DFT results

r2SCAN+rVV10 run on CdSb2Yb2 [Cmc2_1, no. 36] finished: electric field gradient V_zz at Cd = 5.23 ×10²¹ V/m², Cd quadrupolar asymmetry parameter η_Q = 0.40
r2SCAN meta-GGA run on Ba2CoGa6Ir [R-3m, no. 166] finished: Co quadrupolar coupling constant C_Q (absolute value) = 8.91 MHz, max. NQR freq. (Co) = 1.91 MHz, electric field gradient V_zz at Ga = -15.8 ×10²¹ V/m², Ga quadrupolar asymmetry parameter η_Q = 0.02, Ga quadrupolar coupling constant C_Q (absolute value) = 65.5 MHz, max. NQR freq. (Ga) = 32.7 MHz
r2SCAN meta-GGA run on CdPt5Sb [P4/mmm, no. 123] finished: bulk resistivity times mean free path along the axis where the product is largest = 15.0 ×10⁻¹⁶ Ω m²
r2SCAN meta-GGA run on AlPt2Zn [P4/mmm, no. 123] finished: wavelength of the dip in R(λ) = 500 nm, R at the reflectance dip = 42 %
r2SCAN+rVV10 run on CuC6H8O4·2H2O [P-1, no. 2] finished: hydrostatic pressure coefficient of the energy gap = 43.0 meV/GPa, calculated hydrostatic deformation potential of the gap (dE_g/dlnV) = -0.92 eV, calculated change in the smallest direct energy gap per unit volumetric strain = 1.45 eV, bulk modulus = 21.3 GPa
r2SCAN meta-GGA run on Rh5SnZn2 [I4/mmm, no. 139] finished: plasma frequency ω_p = 3.65 eV, rms electron group velocity at E_F = 3.83 ×10⁵ m/s, ρλ = 15.2 ×10⁻¹⁶ Ω m², ħω_p,min = 3.30 eV, largest principal plasma frequency = 3.81 eV, electrical resistivity times electron mean free path (ρ·λ) for transport along the best axis = 14.8 ×10⁻¹⁶ Ω m²
HSE06 hybrid DFT run on BiCa3O14Ru4 [R-3m, no. 166] finished: calculated energy gap = 0.77 eV
r2SCAN meta-GGA run on FeSi2Ta2 [C2/m, no. 12] finished: maximum sphere-projected spin moment = 0.77 μB
HSE06 hybrid DFT run on Fr4KP4 [Cm, no. 8] finished: calculated energy gap = 0.55 eV
r2SCAN meta-GGA run on Ni4RhZn5 [P4/mmm, no. 123] finished: real part of the dielectric function at 633 nm = -7.0, ε″(633 nm) = 15
r2SCAN meta-GGA run on Ba3CaZn2 [P4mm, no. 99] finished: bulk modulus B = 16 GPa
r2SCAN meta-GGA run on CoZn4 [I4/m] finished: density of states at the Fermi level = 0.14 per eV per atom
r2SCAN meta-GGA run on BaAu3Si [P4/nmm] finished: nearest-neighbour bond length d(Au–Si) = 2.46 Å, nearest-neighbour bond length d(Ba–Au) = 3.38 Å
r2SCAN meta-GGA run on IrLaZn3 [Cmcm, no. 63] finished: density of states at the Fermi level = 0.47 per eV per atom
r2SCAN meta-GGA run on AgBaC2O6 [C2/c, no. 15] finished: O 2p electron count per atom (filled states) = 4.8, O 2p-band center vs. VBM (occupied states) = -3.40 eV
r2SCAN shifted to the HSE06 gap run on CrLi4O12Po2Sb [P1, no. 1] finished: calculated onset energy in excess of the band gap E_g = 0.18 eV, photon energy at which the direct absorption coefficient reaches 10 μm⁻¹ = 1.18 eV, α at 589 nm (direct transitions only) = 16 per μm, ideal solar conversion efficiency of a 0.5 micron thick PV cell without phonon-assisted absorption = 19.0 %